Crystal	Case	Method	Remark	Result
Si-O bond cleavage in SiF2-O of ring SiF2O(SiH2O)3 by H3PO4 in water (SiO2 cluster model)	explicit solvation by 3 further H2O, 1 mol dm⁻³ etchant, associative mechanism as an alternative to the lowest route found	PBE0-D3(BJ)/SMD//B3LYP-D4	this method missed its lab check	effective activation Gibbs energy at 25 °C (maximum rise above the lowest preceding minimum, reactants included) 53.6 kJ/mol
zinc-blende AlP	silver-on-aluminum substitution	DD-RSH-CAM	-	most positive stable charge state 1 e; lowest stable defect charge state -2 e
reaction Rh(C2H4)2(acac)* → Rh(CH3C(O)CHC(CH2)O)(C2H4)2* + H* on Rh(100)	acac: acetylacetonate	r2SCAN+rVV10//rev-vdW-DF2	the same calculation in rev-vdW-DF2 missed its lab check	activation energy from the adsorbed reactant 0.50 eV; E_TS relative to the gas-phase reactant -3.24 eV
cubic BN (F-43m) with Se on 6.25% of the N sites (5.3×10²¹ cm⁻³)	periodic array of neutral dopants, at the undoped r2SCAN lattice, no spin-orbit coupling	TASK on r2SCAN geometries	not checked against measurements	impurity potential seen by electrons 0.00 eV from E_C at a crystal momentum transfer of 1.74 Å⁻¹ (rms matrix element × V_cell) 52 eV Å³
Si0.5Ge0.5(100)-(2×1), with one H on each dimer atom	etch step (*Ge)GeH3 → *GeH + GeH2(g) (GeH2 leaving; once the site has reacted with 2 H2), 1.22 nm² cell	HSE06-D3(BJ)//r2SCAN+rVV10	its k-points omit Γ, so the gap may be too wide; may include the relief of strain in an etched pit; one random arrangement of the alloy	calculated thin-slab E_gap incl. surface states after reaction and desorption of any volatile product 2.23 eV; highest occupied eigenvalue of the reacted slab, referenced to the vacuum level, with no gas-phase products present -5.30 eV; vacuum-aligned lowest unoccupied level of the product slab, free of gaseous products -3.07 eV
reactant complex of the gas-phase ligand exchange TaH3Cp2 + Al(CH3)3 → TaH3(CH3)Cp + Al(CH3)2Cp	calculated as a singlet	r2SCAN-D4//ωB97X-D3(BJ)	not checked against measurements	H_rel (298 K, separated reactants as zero) -69.6 kJ/mol
C interstitial near the amorphous Al2O3/amorphous InGaZn4O7 interface	located 1.8 Å inside the amorphous InGaZn4O7 layer from interface 1, coordinated by 3 O at charge +4 and by 1 O + 2 Zn at charge 0	DFT-HSE06	one site in one model; a lower electronic state wasn't relaxed; not converged with the cell's size; its depth differs with its charge; this method missed its lab check	effective correlation energy U_eff at charge state +1 -1.20 eV
surface reaction Si3H8* → SiH3SiHSiH3* + H* on silicon-terminated CoSi2(111) precovered with 3.6 CO/nm²	lateral cell area: 1.12 nm²	optB88-vdW//rev-vdW-DF2	the same calculation in rev-vdW-DF2 missed its lab check on clean surfaces' barriers; any barrier to entering the layer is left out	E_TS relative to the gas-phase reactant -0.06 eV
Ga2O3 with an amorphous structure	O atom (bonded to 3 Ga; 2.59 Å from the defect) at an O vacancy holding one H (charge +1; as H on metal; the missing O was bonded to 3 Ga; nearest metals Ga at 1.8 Å, Ga at 2.2 Å, Ga at 2.3 Å, Ga at 3.1 Å and Ga at 3.6 Å)	HSE06 on r2SCAN geometries	such values missed their lab check; a learned potential made the glass	electric quadrupole coupling constant C_Q of the O-17 nucleus 6.49 MHz
bixbyite In2O3	complex of a molybdenum-on-indium substitution and a gallium-on-indium substitution, charge +3, on the In site with 6 O at 2.13 to 2.23 Å, atom: Mo with 6 O at 1.81 to 2.17 Å, part of the defect	DFT-r2SCAN	-	Mo Bader charge q (ground state) 2.79 e
F⁻-induced Ge-Si bond rupture with NH4⁺ present in the GeH2(OH)-SiH3 cluster model of SiGe in aqueous media	extra explicit H2O: 3, etchant: 1 mol/L, preassociated, mechanism: associative	PBE0-D3(BJ)/SMD//B3LYP-D4	this method missed its lab check; no saddle was found, so a constrained structure stands in for it	Gibbs energy of activation Δ‡G for TS1 measured from the isolated reactants (formation of the Ge-F bond, 25 °C) 43.7 kJ/mol; G_rel(TS2) at 25 °C (Ge–Si bond rupture, isolated reactants = 0) 135.0 kJ/mol
amorphous In-Ga-Zn-O (In:Ga:Zn = 5:1:6)	O atom (bonded to 1 Ga and 3 Zn; 3.34 Å from the defect) at an O vacancy with one H 2.7 Å away (charge -1; as H on metal; the missing O was bonded to 1 In, 1 Ga and 1 Zn; the metals nearest to the vacant site are Ga at 1.6 Å, Zn at 1.7 Å, In at 2.3 Å, Zn at 3.2 Å and Zn at 3.7 Å)	DFT-r2SCAN	not checked against measurements; a learned potential made the glass; it may ionize in a larger cell; metals trap two of the electrons, and in HSE06 such forms are almost never as stable as charge +1; without the cell's charged background, about 0.2 eV higher per unit of positive charge; with the core hole its sign may differ	O 1s XPS binding energy shift (initial-state approximation) referenced to the mean of all O sites in the defect-free film 0.04 eV; initial-state chemical shift of the O 1s XPS binding energy from the same atom's defect-free value -0.09 eV